Computed values

the reactant complex of the gas-phase ligand exchange NbHF4 + AlH3 → NbH2F3 + AlH2F, singlet
functional: ωB97X-D3(BJ)
Al–F separation for the bond created by the reaction: 3.14 Å
Mayer bond order of the Al–F bond formed in the reaction: 0.00

the reactant complex of the gas-phase ligand exchange WO(CH3)3F + Al(CH3)3 → WO(CH3)4 + Al(CH3)2F, singlet
functional: ωB97X-D3(BJ)
Al–F separation for the bond created by the reaction: 1.92 Å
Mayer bond order of the Al–F bond formed in the reaction: 0.37

bimolecular gas-phase exchange AlF₃ + GeH₄ → AlHF₂ + GeH₃F
functional: ωB97X-D3(BJ)
R_Al–F (reacting bond in reactant 1): 1.64 Å
Mayer bond order of the reacting Al-F bond in the first reactant: 1.15
Al partial charge in the first reactant (Hirshfeld scheme): 0.86 e
Ge–H interatomic distance for the bond undergoing reaction in the second reactant: 1.53 Å
Mayer bond order of the reacting Ge-H bond in the second reactant: 0.96
Hirshfeld charge of the germanium atom in the second reactant: 0.24 e

intermediate on the gas-phase ligand-exchange pathway IrF₆ + Al(N(CH₃)₂)3 -> Ir(N(CH₃)₂)F₅ + Al(N(CH₃)₂)2F, quartet, whose only reacting bonds are the old Al-N and the new Al-F
functional: ωB97X-D3(BJ)
remark: spin-contaminated
Al–F separation for the bond created by the reaction: 1.72 Å
Mayer bond order of the Al–F bond formed in the reaction: 1.02

precursor complex in the gas-phase ligand metathesis of WO(CH₃)F₃ with Al(CH₃)₃ giving WO(CH₃)₂F₂ and Al(CH₃)₂F, multiplicity: singlet
functional: ωB97X-D3(BJ)
Al–F separation for the bond created by the reaction: 3.75 Å
Mayer bond order of the Al–F bond formed in the reaction: 0.00

gas-phase formation of Al(CH₃O)₂F and HF from Al(CH₃O)F₂ and CH₃OH by protonolysis
functional: ωB97X-D3(BJ)
R_Al–F (reacting bond in reactant 1): 1.64 Å
Mayer bond order of the reacting Al-F bond in the first reactant: 1.13
Al partial charge in the first reactant (Hirshfeld scheme): 0.80 e
H–O interatomic distance for the bond undergoing reaction in the second reactant: 0.96 Å
Mayer bond order of the reacting H-O bond in the second reactant: 0.98

bimolecular gas-phase exchange IrH₃F₃ + AlH₃ → IrH₄F₂ + AlH₂F
functional: ωB97X-D3(BJ)
r_Al–F (new bond in product 2): 1.66 Å
Mayer bond order (MBO) of the newly formed Al–F bond in the second product: 1.08
Hirshfeld charge on Al in the second product: 0.61 e

the reactant complex of the gas-phase ligand exchange MoOF4 + Al(N(CH3)2)3 → MoO(N(CH3)2)F3 + Al(N(CH3)2)2F, singlet
functional: ωB97X-D3(BJ)
Al–F separation for the bond created by the reaction: 3.51 Å
Mayer bond order of the Al–F bond formed in the reaction: 0.00